DFT results

Compound, Symmetry, Theory, Result
tetragonal GaNi8V, "P4/m, tetragonal", r2SCAN+rVV10, formation energy per atom -0.16 eV atom⁻¹
tetragonal Ni2BiSr5O10, "I4/mmm, tetragonal", DFT (r2SCAN), cell volume per atom 13.7 Å³/atom
monoclinic Na5VO8S, "P21, monoclinic", DFT (r2SCAN), net magnetic moment μ 0.00 Bohr magnetons per atom
monoclinic VFeNiO4, "Cm, monoclinic", r2SCAN+U, theoretical density 5.20 g/cm3; decomposition energy ΔE_d (compound minus competing phases) 54 meV atom⁻¹
CoUTiO6, P312, r2SCAN+U, maximum local moment m_max 2.58 μ_B; μ_0M_s 0.00 T; E(lowest non-FM order) − E(FM) -1 meV per magnetic atom
CeAuSn, F-43m, DFT (r2SCAN), net magnetic moment μ 0.00 Bohr magnetons per atom
monoclinic vanadium(III) bromide, "C2/m, monoclinic", r2SCAN+U, cell volume per atom 29.6 Å³/atom
orthorhombic gold(I) chloride, "Cmcm, orthorhombic", "r2SCAN, on the structure from r2SCAN+D4, of the electrons alone", r2SCAN refractive index 2.156; birefringence calculated with r²SCAN 0.426